Calculated properties

## Ti5NbRu6 (No. 139), neutral vacant Ti site (Va_Ti) (site 2 of 3), cell size N_atoms = 24
r2SCAN meta-GGA results
remark: doubtful
density of states within about 0.4 eV of the Fermi energy: 0.322 states/eV per atom

## rutile iridium(IV) oxide, In substitutional on Ir (In_Ir), 1/8 substitution
DFT (PBE) results
density of states within about 0.4 eV of the Fermi energy: 0.471 states/eV per atom

## GeSiCSn (No. 160), neutral vacant Si site (Va_Si), (0001) biaxial strain ε = -2% (indexed on the ordered crystal's axes), 28 atoms per cell
optB88-vdW results
density of states within about 0.4 eV of the Fermi energy: 0.166 states/eV per atom

## TiAlSi (No. 43)
DFT (PBE) results
density of states within about 0.4 eV of the Fermi energy: 0.774 states/eV per atom

## AlAg (No. 123), neutral vacant Al site (Va_Al) (next to 4 Ag and 8 Al), cell size N_atoms = 24
DFT (PBE) results
remark: doubtful
density of states within about 0.4 eV of the Fermi energy: 0.292 states/eV per atom

## TiTaNi4 (No. 216), neutral Ni-on-Ta antisite (Ni_Ta), cell size N_atoms = 24
DFT (PBE) results
density of states within about 0.4 eV of the Fermi energy: 1.138 states/eV per atom

## TiMoS2Se2 (No. 156), neutral Mo-on-Ti antisite (Mo_Ti), cell size N_atoms = 24
DFT-LDA results
density of states within about 0.4 eV of the Fermi energy: 0.357 states/eV per atom

## Sc6NiTe2 (No. 157)
vdW-DF-cx results
density of states within about 0.4 eV of the Fermi energy: 1.092 states/eV per atom

## PtPdSi2 (Pmn21), (100) surface, 3.5 Å film
DFT (PBEsol) results
remark: doubtful
density of states within about 0.4 eV of the Fermi energy: 0.556 states/eV per atom

## ordered Si0.5Ge0.375Sn0.125 (No. 156)
DFT (PBE) results
density of states within about 0.4 eV of the Fermi energy: 0.081 states/eV per atom

## ordered WGe0.25Si1.75 (No. 38), neutral vacant Si site (Va_Si) (site 4 of 5), cell size N_atoms = 24
DFT-LDA results
density of states within about 0.4 eV of the Fermi energy: 0.344 states/eV per atom

## Ti2NbAl9 (No. 12), neutral Nb-on-Ti antisite (Nb_Ti), cell size N_atoms = 36
vdW-DF-cx results
density of states within about 0.4 eV of the Fermi energy: 0.326 states/eV per atom

## HfTaNbC3 (No. 156)
optB88-vdW results
density of states within about 0.4 eV of the Fermi energy: 0.295 states/eV per atom

## PdCoSi4 (P4/mmm), Cu substituting for Pd, 1 in 4
DFT (PBEsol) results
density of states within about 0.4 eV of the Fermi energy: 0.249 states/eV per atom

## ZrTiN2 (P4/mmm), neutral Zr vacancy, 32-atom cell
DFT (PBEsol) results
density of states within about 0.4 eV of the Fermi energy: 0.389 states/eV per atom

## MnFe2Pd2Ni7 (No. 6)
r2SCAN meta-GGA results
density of states within about 0.4 eV of the Fermi energy: 0.564 states/eV per atom
spin polarization around the Fermi energy: -48.28 %
maximum atom-resolved spin moment: 3.796 Bohr magnetons

## TiSnSe4 (No. 164)
PBE+D3(BJ) results
density of states within about 0.4 eV of the Fermi energy: 0.280 states/eV per atom

## LaCu2Ge2 (I4/mmm), Si substituting for Ge, 25% Si
DFT-LDA results
density of states within about 0.4 eV of the Fermi energy: 0.257 states/eV per atom

## WTi3Si4 (No. 25)
DFT (PBEsol) results
density of states within about 0.4 eV of the Fermi energy: 0.548 states/eV per atom

## In3GaN3As (Cm)
DFT (PBEsol) results
density of states within about 0.4 eV of the Fermi energy: 0.113 states/eV per atom
energy relative to the composition-weighted average of In4N3As and Ga4N3As in their Cm forms: 28.66 meV atom⁻¹

## CaCd3 (No. 221), neutral interstitial Ca (Ca_i), cell size N_atoms = 32
DFT (PBE) results
density of states within about 0.4 eV of the Fermi energy: 0.498 states/eV per atom

## InPb (I-4m2)
optB88-vdW results
density of states within about 0.4 eV of the Fermi energy: 0.574 states/eV per atom

## NbTi3O8 (Cmmm), neutral O vacancy (site 2 of 3), 24-atom cell
DFT (PBEsol) results
density of states within about 0.4 eV of the Fermi energy: 0.489 states/eV per atom

## NbVN2 (No. 174), neutral vacant Nb site (Va_Nb) (site 1 of 3), cell size N_atoms = 36
r2SCAN+D3(BJ)-ATM results
density of states within about 0.4 eV of the Fermi energy: 0.203 states/eV per atom